Calculated properties

Q: What does rev-vdW-DF2 give for Ni(CO)2(ads) → Ni(CO)(ads) + CO(ads) on δ-Ni2Si(100) with Ni termination, axes b < a < c?
A: The Ni-C distance in the transition state (breaking bond) is 2.24 Å, the magnitude of the transition state's imaginary frequency (rigid slab) is 83 cm-1, the net Bader charge on the adsorbate in the transition state is -0.27 e and the zero-point correction to the forward barrier is 0.00 eV.

Task: estimate the rev-vdW-DF2 result for the reaction Ni(Cp)* → Ni* + (Cp)* on Si-terminated NiSi2(111).
Answer: Ni-C distance in the transition state (breaking bond) 2.39 Å, magnitude of the transition state's imaginary frequency (rigid slab) 97 cm-1, net Bader charge on the adsorbate in the transition state -0.45 e and zero-point correction to the forward barrier -0.04 eV